DFT results

## CoFe2Cu2 (space group P2/m)
PBEsol results
average distance d_avg from Cu to the 12 nearest atoms: 2.510 Å
average distance d_avg from Fe to the 12 nearest atoms: 2.508 Å

## TaO (space group R3̄m), at 4 GPa
PBEsol results
remark: without LO-TO splitting
highest-frequency Γ mode without LO–TO splitting: 344 cm^-1

## CaBiN (space group Pmmn)
rev-vdW-DF2 results
bulk modulus B: 50 GPa

## KLaSTe (space group R3m)
PBEsol results
frequency of the highest optical mode at Γ in the computed cell: 208.6 cm^-1

## ScPd₂InGa₂ (space group P3̄m1)
PBEsol results
calculated VBM–CBM gap: 0.00 eV

## NaPt₂Se₃ (space group R3̄m)
HSE06 results
E_f: -0.73 eV/atom

## MgLa2SnO6 (space group R-3)
r2SCAN results
lattice parameter a: 5.708 Å
unit cell dimension c: 13.71 Å
crystal density: 6.656 g/cm^3
avg. NN distance rNN: 2.120 Å
shortest La–X distance (X in the first shell): 2.383 Å
distance from lanthanum to the furthest atom in its first coordination sphere: 2.383 Å

## Li₃H₂F (space group Immm)
r2SCAN results
static dielectric constant: 10.5

## Sn₂Zn₂S₃Se (space group P3m1)
PBEsol results
calculated VBM–CBM gap: 0.17 eV

## RbMg₄P₂As (space group P4/mmm), +2.4% uniaxial strain along [100]
PET-OMat-S+D3(BJ) (machine-learned potential) results
lowest zone-center optical phonon frequency (negative if imaginary): 44.62 cm^-1

## Li₂TiO₃ (space group Cmmm)
WC results
average electron effective mass: 0.87 m_0

## Nb₂MoO₈ (space group Cm)
r2SCAN+rVV10 results
remark: doubtful: it includes the strain energy of another functional's geometry
E_f: -2.65 eV/atom

## Mn5Ge (space group P-3m1)
PBEsol results
polycrystalline transverse sound velocity: 2.498 km/s
θD^el: 375.2 K

## Ga₂AlNP₂ (space group I4̄m2), -1.5% uniaxial strain along [001]
HSE06 results
calculated Eg^dir: 1.655 eV

## PbSe₂ (space group I4/mcm), -1.5% uniaxial strain along [100]
PBEsol results
average volume per atom: 26.1 Å³ per atom

## Tl₂ZrCl₄IBr (space group Cm), +4.5% biaxial strain in the (001) plane
r2SCAN results
average volume per atom: 33.7 Å³ per atom

## InB₄NAs₄ (space group R3m)
r2SCAN results
calculated VBM–CBM gap: 0.43 eV

## CsRbCd₂P₂ (space group P4mm), +1.6% biaxial strain in the (001) plane, other dimensions held
HSE06 results
calculated Eg^dir: 1.179 eV
strain energy per atom: 3.304 meV atom⁻¹
average in-plane stress (tensile positive): 1.096 GPa

## KBr2 (space group C2/m)
PBEsol results
shortest K–X distance (X in the first shell): 3.215 Å
distance from potassium to the furthest atom in its first coordination sphere: 3.382 Å

## RuRh₂Ag (space group P4/mmm)
MACE-MPA-0 (machine-learned potential) results
C44: 84.99 GPa
isotropic Poisson ratio (VRH): 0.297
longitudinal sound velocity vl (polycrystalline): 5.093 km/s
polycrystalline transverse sound velocity: 2.735 km/s
θD^el: 369.4 K

## SnPb₃STe₂Se (space group Pm)
LDA results
remark: doubtful: it includes the strain energy of another functional's geometry
mixing energy relative to SnPb₃STe₃ and SnPb₃SSe₃ in the Pmm2 structure: 4.829 meV atom⁻¹

## Ag₃TaS₃Se (space group R3m)
r2SCAN+SOC results
E_f: -0.57 eV/atom

## MgCu₂SiTe₃Se (space group Cm)
HSE06 results
lowest zone-center optical phonon frequency (negative if imaginary): 52.46 cm^-1

## Pd₂In₃ (space group P3̄m1), +1% uniaxial strain along [11-20]
r2SCAN results
average volume per atom: 20.0 Å³ per atom

## In₂LuAlSe₆ (space group R3)
r2SCAN results
E_f: -1.04 eV/atom

## Sr3NF3 (space group Pm-3m)
LDA results
C44: 34.05 GPa
isotropic Poisson ratio (VRH): 0.244
longitudinal sound velocity vl (polycrystalline): 5.546 km/s
polycrystalline transverse sound velocity: 3.226 km/s
θD^el: 404.6 K

## Ba₃OS₂ (space group P3̄m1)
PBEsol results
average electron effective mass: 0.45 m_0

## chalcopyrite ZnSiN₂, +1% biaxial strain in the (110) plane
HISS results
remark: without LO-TO splitting
highest-frequency Γ mode without LO–TO splitting: 920 cm^-1

## Ag₂PbSiS₂Se₂ (space group C2)
PET-MAD-S 1.6 (machine-learned potential) results
remark: without LO-TO splitting
highest-frequency Γ mode without LO–TO splitting: 482 cm^-1

## HfMoS₂Te₂ (space group P6̄m2)
r2SCAN results
calculated VBM–CBM gap: 0.00 eV

## NiAs-type TiSe, +2% biaxial strain in the (11-20) plane
HISS results
remark: doubtful: the reference from which the result counts may be unsound
strain energy per atom: 6.697 meV atom⁻¹

## Cs₂K₂Mg₄Bi₃Sb (space group I4mm)
PBEsol results
lowest zone-center optical phonon frequency (negative if imaginary): 50.93 cm^-1